tetragonal rutile tin dioxide, $\mathrm{In_{Sn}}$, charge +1, spin 1, about C2v symmetry, nucleus: Sn with 6 O at 2.01 to 2.18 Å, 2.18 Å from the atom with the most spin, mean of 2 alike by r²SCAN on HSE06 geometries (remark: the isotropic part lacks core polarization) → isotropic component of the tin-119 hyperfine tensor 61.5 MHz, anisotropic ¹¹⁹Sn hyperfine coupling constant b (A∥ = a + 2b) 2.69 MHz